Computed values

According to DFT (LDA), GaSe (P63/mmc) (remark: doubtful) has a mean Fermi velocity of 6.901 10⁵ m/s.

At the DFT (LDA) level, β1-Ni₃Si shows a mean Fermi velocity of 1.642 10⁵ m/s.

According to PBE+D3(BJ), TiSSe (R3m) has a mean Fermi velocity of 2.058 10⁵ m/s.

At the DFT (LDA) level, Ag3Pt (Pm-3m) shows a mean Fermi velocity of 8.354 10⁵ m/s.

According to vdW-DF, AgCuAl₂ (R3m) (remark: doubtful) has a mean Fermi velocity of 8.252 10⁵ m/s.

At the DFT-r2SCAN level, L12 PtNi3 (Pm-3m) (remark: doubtful) shows a mean Fermi velocity of 2.730 10⁵ m/s.

According to DFT-r2SCAN, HfZrN₂ (P6̄m2) (remark: doubtful) has a mean Fermi velocity of 4.749 10⁵ m/s.

According to PBEsol+D3, SnHgSeTe (R3m) has a mean Fermi velocity of 2.632 10⁵ m/s.

According to DFT (LDA), AuInTe₂ (P3m1) (remark: doubtful) has a mean Fermi velocity of 3.256 10⁵ m/s.

At the DFT (LDA) level, YSn3 (Pm-3m) shows a mean Fermi velocity of 7.248 10⁵ m/s.

According to DFT-PBEsol, L12 PtAu₃ (remark: doubtful) has a mean Fermi velocity of 6.883 10⁵ m/s.

According to DFT-PBE, Nb2GeSe (Imm2) has a mean Fermi velocity of 2.838 10⁵ m/s.

At the LDA (VWN) level, L12 Fe₃Pt (Pm3̄m) (remark: doubtful) shows a mean Fermi velocity of 2.765 10⁵ m/s.

According to DFT-r2SCAN, hcp Gd (P6₃/mmc) has a mean Fermi velocity of 4.280 10⁵ m/s and a largest spin moment on one atom of 7.082 μB. Experiment gives it an ordered moment of 6.44 μB (single crystal, for Gd, local 4f moment by spin density integration, below saturation at unstated measurement temperature, excludes conduction electron polarization, polarized neutron diffraction).

At the r2SCAN+rVV10 level, Heusler MnCo₂Sb shows a mean Fermi velocity of 8.421 10⁵ m/s and a largest spin moment on one atom of 3.614 μB.

According to DFT-PBE, NiAg₃ (P4/mmm) has a mean Fermi velocity of 5.358 10⁵ m/s.

At the DFT-r2SCAN level, Cu3Ni (Pm-3m) (remark: doubtful) shows a mean Fermi velocity of 5.212 10⁵ m/s.

At the DFT (LDA) level, CoNiGeSi (P4mm) shows a mean Fermi velocity of 3.526 10⁵ m/s, an elastic constant C11 of 213.9 GPa, an elastic constant C12 of 217.0 GPa, an elastic constant C13 of 138.2 GPa, an elastic constant C33 of 401.1 GPa and an elastic constant C44 of 115.4 GPa.

According to DFT-PBE, Ag₃Pd (Pm3̄m) has a mean Fermi velocity of 8.937 10⁵ m/s.

According to AM05, MoCo (P4/mmm) has a mean Fermi velocity of 5.287 10⁵ m/s.

According to vdW-DF-C09, InGaNSb (P3m1) (remark: doubtful) has a mean Fermi velocity of 3.914 10⁵ m/s.

At the PBE+D3(BJ) level, Ag shows a mean Fermi velocity of 14.12 10⁵ m/s.

According to DFT-PBE, InGaNAs (P3m1) (remark: doubtful) has a mean Fermi velocity of 3.487 10⁵ m/s.

At the revPBE level, NiAg (P6̄m2) shows a mean Fermi velocity of 2.858 10⁵ m/s and a largest spin moment on one atom of 0.431 μB.

At the rSCAN level, hcp Rh (P6₃/mmc) (remark: doubtful) shows a mean Fermi velocity of 3.976 10⁵ m/s.

At the rev-vdW-DF2 level, ZrBr (R3̄m) shows a mean Fermi velocity of 1.748 10⁵ m/s.

According to DFT-PBEsol, TiVMnFe (P4mm) has a mean Fermi velocity of 3.477 10⁵ m/s.

At the DFT-PBE level, CrB-type CaSi (Cmcm) (remark: doubtful) shows a mean Fermi velocity of 3.478 10⁵ m/s.

According to DFT-PBEsol, LiIr (P6̄m2) (remark: doubtful) has a mean Fermi velocity of 4.985 10⁵ m/s.

At the DFT-PBEsol level, WC-type VN (P6̄m2) shows a mean Fermi velocity of 2.446 10⁵ m/s.

According to rev-vdW-DF2, TaNbAsP (Imm2) (remark: doubtful) has a mean Fermi velocity of 3.143 10⁵ m/s.

At the DFT-PBEsol level, ZrN (P6₃/mmc) (remark: doubtful) shows a mean Fermi velocity of 4.914 10⁵ m/s.